First-principles data

indium gallium oxide (amorphous, 3 In per 1 Ga), In atom (bonded to 5 O at 2.06 to 2.28 Å), non-defective cell, melt-quench realization 3; r²SCAN with semicore states (remark: such values missed their lab check, which had only other elements; a learned potential made the glass); nuclear quadrupole interaction constant C_Q(¹¹⁵In): -251 MHz
reaction Mo((CH3)3CN)2(N(CH3)2)2* → Mo((CH3)3CN)2(N(CH3)2)* + N(CH3)2* on Mo(110) precovered with 9.1 NH per nm², slab area 1.75 × 10⁻¹⁴ cm² per cell; RPBE//rev-vdW-DF2 (remark: it may split as it lands; the layer rearranges into a higher form than its reference, and a lower one may exist; the reactant is unbound in this method, so this means little); activation energy (E_a) relative to the adsorbed reactant state: 3.88 eV
gas-phase electron-impact dissociative ionization SbBr2 + e⁻ → Br⁺ + SbBr + 2e⁻; ωB97M-V//ωB97X-D3(BJ) (remark: not checked against measurements); reaction threshold energy from thermochemistry at 0 K: 14.30 eV
CoSi2 (Fm-3m), interstitial Cr; RPBE + defect scattering theory (remark: not checked against measurements; the functionals differ widely); dilute-limit defect resistivity per at.%: 8.90 μΩ cm per at.%
hole-induced peroxide defect (self-trapped holes, net charge +2) in amorphous In-Ga-Zn oxide of atomic ratio In:Ga:Zn = 5:1:3, on atoms within a few Å of an O site at the top of the valence band, originally bonded to Zn at 1.98 Å, Ga at 1.99 Å, Zn at 2.16 Å, In at 2.16 Å; HISS (remark: a learned potential made the glass; not checked against measurements, and a related check on crystals missed; one site in one model); (+2/0) charge transition level below the CBM: 1.62 eV; (+2/0) charge transition level above the VBM: 1.35 eV
amorphous indium gallium oxide (In:Ga = 1:2 in atomic ratio) with interstitial hydrogen, mean over samples; DD-PBE0 + transition-state theory with r²SCAN prefactors (remark: a learned potential made the glass; the activation energy is too high, to judge by measurements); E_a of defect diffusion in charge state +1, 100–400 °C: 1.38 eV
As–Pb pair (neutral atoms, isolated), Pb → As (at rest), vs. E_lab, classical scattering on the repulsive part of V(r), lowest state found; scalar-relativistic r²SCAN (remark: not checked against measurements); nuclear contribution to the stopping cross section at 377 eV: 737 eV Å²; nuclear contribution to the stopping cross section at 1130 eV: 1440 eV Å²; nuclear contribution to the stopping cross section at 3766 eV: 2760 eV Å²; nuclear contribution to the stopping cross section at 11297 eV: 4530 eV Å²
diamond cubic elemental silicon (Fd-3m), tin–vacancy pair, charge -1, spin 1/2, about C2h symmetry, nucleus: Si with 4 Si at 2.35 to 2.36 Å, 3.9 Å from the atom with the most spin, mean of 4 alike; DD-PBE0 on HSE06 geometries (remark: sensitive to the k-mesh); atomic spin population (Voronoi partitioning): 0.016 electrons
MoOCl2* → MoOCl* + Cl* on the Mo/N-terminated β-Mo2N(001) surface; optB88-vdW//rev-vdW-DF2 (remark: the same calculation in rev-vdW-DF2 missed its lab check); activation energy (E_a) relative to the adsorbed reactant state: 0.01 eV
the gas-phase dissociation SiHFBr⁺ → SiFBr⁺ + H; ωB97M-V//ωB97X-D3(BJ) (remark: not checked against measurements); dissociation energy D_0: 3.79 eV
wolfram (Im-3m), H trapped at a vacancy, nearest neighbors of H: 5 W; r2SCAN; shortest H-W interatomic distance: 1.87 angstrom; off-center displacement of H from the vacancy at the nearest ideal W site: 1.29 angstrom
clean (0001) face of Al2O3 in the alpha phase, Al atom (bonded to 3 C, and to 3 O of the surface) of intact adsorbed AlMe3, coverage = 0.73/nm2; r²SCAN ΔSCF on r²SCAN+rVV10 geometries (remark: not checked against measurements; at best metastable, as a reacted form is lower); Al 2p3/2 CLS (ref. Al bonded to 3 C in TMAl gas): 0.54 eV; initial-state part of the Al 2p3/2 shift (relative to Al bonded to 3 C in gaseous AlMe3): 1.94 eV; final-state (screening) part of the Al 2p3/2 shift (relative to Al bonded to 3 C in gaseous AlMe3): -1.40 eV
polar orthorhombic (Pca21) HfO2 with Mg on 3.12% of the cation sites and compensating vacancies on 1.56% of the O sites, (001) film at -1% biaxial strain, one quasi-random Hf31MgO63 cell, single domain, axis 1 the long one and 3 along the polarization as counted from fluorite; PBEsol (remark: not checked against measurements); substrate-clamped piezoelectric constant d33,f in the out-of-plane direction: -2.23 pm/V
Ru monomer on Cu(111) with a quarter of the first-layer atoms replaced by Ni; r²SCAN+rVV10 (remark: the added element's arrangement is assumed); adatom–Cu bond length (shortest) at the lowest-barrier diffusion transition state: 2.42 angstrom; h_TS of the easiest hop (zero at the clean surface's outermost atom): 1.86 angstrom; QTAIM (Bader) charge at the saddle point of the lowest-barrier hop: 0.14 e; magnitude of the adatom's Hirshfeld magnetic moment (spin only) at the easiest hop's transition state: 2.67 Bohr magnetons
the aqueous cleavage of the B-O bond of [B(OH)2F-OSiH3]⁻ (a cluster model of borosilicate glass) by acid hydrolysis with H3O⁺, 3 further explicit waters, etchant at 1 mol/L, dissociative path; B3LYP-D4/C-PCM (remark: this method missed its lab check); ΔG at 25 °C from the lower to the upper of the two points defining the ωB97M-V barrier: 33.1 kJ mol⁻¹
amorphous SiO2 with 4.1 OH per nm², bis(ethylcyclopentadienyl)ruthenium adsorbed on a full inhibitor layer of trimethoxy(propyl)silane (bound by Si(nPr)(OMe)3 + H* → SiC5H13O2* + CH4O; 2.8 per nm²), less one molecule per cell,, 1.45 nm² cell; HSE06-D3(BJ)//r²SCAN+rVV10 (remark: not checked against measurements; one patch of a glass that a learned potential made; the slab has a lower form); molecular adsorption energy, E(surface + molecule) − E(surface) − E(molecule): -0.84 eV